Simulation summary

At the r2SCAN meta-GGA level, tetragonal Ti2Ge in I4/mcm (lattice fixed to that of Hf2Ge) shows a D(E) averaged from about 0.2 eV below to about 0.2 eV above EF of 0.614 states/eV per atom. At the DFT (PBEsol) level, rhombohedral RbKBaSrI6 in R3 shows a single-crystal elastic constant C33 of 13.69 GPa, a single-crystal elastic constant C44 of 4.74 GPa, a maximum zone-centre phonon frequency ω_max of the modelled cell of 119.1 1/cm, an excess enthalpy over a mechanical mixture of R3 K2BaSrI6 and R3 Rb2BaSrI6 of 1.255 meV/atom, a VRH Poisson's ratio of 0.378 and a longitudinal wave speed cL in a polycrystal of 2.205 km s⁻¹. At the PET-MAD-S 1.6 (machine-learned potential) level, cubic Ba4PoTe3 in Pm-3m (biaxially strained by +2.4% in the (001) plane, cell otherwise fixed) shows an E(ε) − E(0) of 11.81 meV/atom and an average in-plane normal stress (+ tensile, − compressive) of 1.662 GPa. According to PET-OMat-S (machine-learned potential), La2YFeRu2Si6 in C2 has a polycrystalline shear wave velocity of 2.510 km s⁻¹ and a θD from the mean sound velocity of 317.7 K. At the r2SCAN meta-GGA level, InCoF6 in R-3 shows an E_form of -2.44 eV/atom. At the TPSSh level, tetragonal AgHg2GaSe4 in I-42m shows an atomic volume of 27.7 Å3/atom. According to PET-OMAD-S (machine-learned potential), CsKPdH2 in I4mm has a single-crystal elastic constant C44 of 1.95 GPa, a VRH Poisson's ratio of 0.324, a longitudinal wave speed cL in a polycrystal of 1.953 km s⁻¹, a polycrystalline shear wave velocity of 0.996 km s⁻¹ and a θD from the mean sound velocity of 115.9 K. At the HSE06 hybrid DFT level, triclinic CuAg3Si2Se6 in P1 (at a pressure of 1 GPa) (remark: without LO-TO splitting) shows a top zone-centre optical mode of 469 1/cm.